Simulation summary

compound  symmetry  case  observed  method  remark  result
Ba2SiSSe3  P21/m  -  -  PBEsol+D3(BJ)  doubtful: it includes the strain energy of another functional's geometry  energy of formation -1.63 eV per atom
triclinic K2MgH4Cr2O10  No. 2  -  -  DFT-PBEsol  -  lattice constant a 5.672 Å; lattice constant b 6.383 Å; lattice constant c 7.527 Å
orthorhombic Rh21Ni2Pt  No. 71  -  -  PET-OMat-S (machine-learned potential)  -  bulk modulus 239 GPa
monoclinic Pt7Ag5  No. 12  -  -  DFT (LDA)  -  density of states within about 0.4 eV of the Fermi level 0.661 states/eV per atom
monoclinic LaTaN2O  No. 11  C substituting for N (CN) (4-fold site), 1/12 substitution  undoped LaTaN2O (perovskite): optical gap 2.0 eV (powder, 298 K, diffuse reflectance onset)  HISS  -  theoretical widest gap near the Fermi level 2.165 eV; theoretical gap between filled and empty levels 2.165 eV; net spin moment of the cell 1 μB; largest spin moment on one atom 0.511 μB
monoclinic FeIr2(001) surface  No. 12  12.1 Å thick  -  DFT-HSE06  not the ground state  theoretical band gap 0.00 eV
Zr2Te  C2/m  -  -  DFT-PBEsol  -  volume 24.0 Å³ per atom
trigonal SrGeV2O8  No. 147  neutral Ge on the vanadium site (Ge_V), 36-site supercell  -  DD-RSH-CAM  -  theoretical widest gap near the Fermi level 4.924 eV; theoretical gap between filled and empty levels 0.000 eV; net spin moment of the cell 1 μB; largest spin moment on one atom 0.834 μB